| Compound | Space group | System | Method | Remark | Result |
|---|---|---|---|---|---|
| CrRh$_2$(0 0 1) surface | No. 141 | 16.9 Å thick | r²SCAN | doubtful | vacuum work function 4.74 eV |
| TaSnS$_3$Se | No. 156 | S-site Cl (Cl$_{\mathrm{S}}$) (site 2 of 3), 1 of 12 replaced | rev-vdW-DF2 | doubtful: it includes the strain energy of another functional's geometry | substitution energy E$_{sub}$ -0.13 eV |
| LaTa$_2$Fe$_3$ | No. 123 | - | r2SCAN+rVV10 | - | V/N 15.9 Å³/atom |
| ScIrGa | No. 62 | Ga-site Pb (Pb$_{\mathrm{Ga}}$), 1 of 8 replaced | GGA-PBEsol | - | DOS within ~0.4 eV of E$_F$ 0.515 states/eV per atom |
| Nb2W4Mo3 | P-3m1 | (0001) surface, 8.2 Å film | WC | - | theoretical band-gap energy 0.00 eV |
| SrPb$_2$V$_2$O$_8$ | No. 166 | - | GAM | - | V/N 15.4 Å³/atom |
| RbLiBr$_2$ | No. 129 | Br-site Se (Se$_{\mathrm{Br}}$) (6-fold site), 1 of 16 replaced | HSE | - | total magnetic moment per cell 1 μ_B; maximum site-projected spin moment 0.603 μ_B |
| InGaSe$_2$ | No. 44 | nanosheet, 2-layer stack | rev-vdW-DF2 | - | IP 5.75 eV |
| Sc$_4$AsSbBi$_2$ | No. 10 | Sb-site Sn (Sn$_{\mathrm{Sb}}$), 1 of 4 replaced | BEEF-vdW | - | DOS within ~0.4 eV of E$_F$ 0.271 states/eV per atom |
| Li$_6$Ni$_2$Ag | No. 12 | - | MACE-MPA-0 (machine-learned potential) | - | V/N 14.1 Å³/atom |
| MgPd5Zn2 | I4/mmm | (100) surface, 10.2 Å film | r2SCAN+D3(BJ)+SOC | - | DOS within ~0.2 eV of E$_F$ 0.205 states/eV per atom |
| YSc$_2$Hf$_3$C$_3$N$_3$ | No. 8 | - | GGA-PBEsol | - | ΔH$_f$ -1.42 eV/atom |